Calculated properties

## gaseous Cr(OH)2Cl2
ωB97M-V//ωB97X-D3(BJ) results
spin multiplicity of the ground state: 3